Calculated properties

Q: What does DFT (PBEsol) give for Hf2W2C3 (C2/m)?
A: The D(E) averaged from about 0.2 eV below to about 0.2 eV above E_F is 0.388 states/eV per atom.

Q: What does SevenNet-l3i5 (machine-learned potential) give for ZrRhAl₅ (#123) (-2.4% equibiaxial strain in (100), other strain components zero)?
A: The energy relative to the unstrained structure is 16.77 meV atom⁻¹ and the half-trace of the in-plane stress tensor (compression negative) is -6.769 GPa.

Task: estimate the SCAN result for Pb₄SiGe₃ (#160).
Answer: D(E) averaged from about 0.2 eV below to about 0.2 eV above E_F 0.387 states/eV per atom

Task: estimate the rev-vdW-DF2 result for Zr₂WReS₈ (#25) (sheared by +3% between the [100] and [001] axes).
Answer: D(E) averaged from about 0.4 eV below to about 0.4 eV above E_F 0.431 states/eV per atom, energy relative to the unstrained structure 2.303 meV atom⁻¹ and shear component of the stress tensor 1.277 GPa

Task: estimate the DFT (PBEsol) result for Ir₇Sb (#225) (in the unit cell of Pt₇Sb).
Answer: D(E) averaged from about 0.2 eV below to about 0.2 eV above E_F 0.838 states/eV per atom

Q: What does rev-vdW-DF2 give for Hf₃NbO₈ (#115) (-2.25% equibiaxial strain in (001), other strain components zero) (remark: doubtful: the average over energy may be far from the value at the Fermi level itself, and can even change the other way)?
A: The D(E) averaged from about 0.4 eV below to about 0.4 eV above E_F is 0.324 states/eV per atom.

Task: estimate the DFT (PBEsol) result for Au7Ag2 (P-31m).
Answer: formation energy -0.03 eV/atom

Q: What does HSE06 hybrid DFT give for Hf9Ni11 (I4/m) (at 6 GPa)?
A: The calculated bandgap is 0.00 eV.

Q: What does DFT (PBEsol) give for Fe4CoMn3 (P4/mmm) (remark: doubtful)?
A: The density ρ is 8.963 g/cc, the average nearest-neighbor distance is 2.437 angstrom, the lattice parameter a is 2.440 angstrom, the cell length c is 13.91 angstrom and the mean Mn-site bond distance (CN = 12) is 2.446 angstrom.

Task: estimate the DFT (PBEsol) result for RhAg₃Cu₄ (#25).
Answer: density ρ 10.33 g/cc, average nearest-neighbor distance 2.604 angstrom, lattice parameter a 3.788 angstrom, lattice constant b 3.913 angstrom, cell length c 7.381 angstrom and mean Rh-site bond distance (CN = 12) 2.692 angstrom

Task: estimate the HSE06 hybrid DFT result for YPt₂Ge₂ (#139).
Answer: calculated bandgap 0.00 eV

Q: What does N12 give for MgHg₃Se₃Te (#25)?
A: The volume per atom is 24.1 Å^3/atom.

Task: estimate the DFT (PBEsol) result for B2 RuGa ((001)-plane biaxial strain: +1.5%).
Answer: D(E) averaged from about 0.2 eV below to about 0.2 eV above E_F 0.882 states/eV per atom, mean magnitude of the group velocity on the Fermi surface 4.886 10⁵ m/s, energy relative to the unstrained structure 5.497 meV atom⁻¹ and half-trace of the in-plane stress tensor (compression negative) 4.580 GPa

Task: estimate the MN15-L result for 1T-silicon ditelluride (+1.2% [1-100] uniaxial strain).
Answer: D(E) averaged from about 0.2 eV below to about 0.2 eV above E_F 0.340 states/eV per atom and mean magnitude of the group velocity on the Fermi surface 4.581 10⁵ m/s

Task: estimate the HSEsol result for zircon-type ZrSiO₄.
Answer: calculated bandgap 6.43 eV
When it is measured, the band gap is 6.5 eV (body-centred tetragonal, approximate).

Task: estimate the PET-OMat-S (machine-learned potential) result for NbCr₃C₂N₂ (#12).
Answer: lowest zone-center optical phonon frequency (negative if imaginary) 154.8 cm-1

Task: estimate the MS1 result for LiKPb₂Cl₆ (#146) (remark: doubtful: it includes the strain energy of another functional's geometry).
Answer: formation energy -1.46 eV/atom

Task: estimate the DFT (PBEsol) result for SrAuTeF (#129) (remark: doubtful).
Answer: cell length c 9.331 angstrom

Task: estimate the PBEsol0 result for Be₈CoIrAl₂ (#115) (-0.5% [100] uniaxial strain) (remark: doubtful: the k-points may have missed a band edge, or a crossing of bands).
Answer: calculated E_g^dir 1.653 eV

Q: What does Stillinger-Weber (force field) give for HgZnSeTe (#9)?
A: The bulk modulus is 56 GPa.

Q: What does DFT (PBEsol) give for Ti₂NbVO₈ (#47)?
A: The lattice parameter a is 2.951 angstrom, the lattice constant b is 6.538 angstrom, the cell length c is 6.597 angstrom, the density ρ is 4.795 g/cc and the average nearest-neighbor distance is 1.966 angstrom.

Task: estimate the PET-OMat-S (machine-learned potential) result for MoTe2F (R-3m).
Answer: lowest zone-center optical phonon frequency (negative if imaginary) -107.6 cm-1

Q: What does r2SCAN meta-GGA give for Ta4MoSi3C8 (P3m1)?
A: The formation energy is 0.03 eV/atom.

Q: What does rev-vdW-DF2 give for BaSnO₂Br₂ (#99)?
A: The volume per atom is 22.1 Å^3/atom.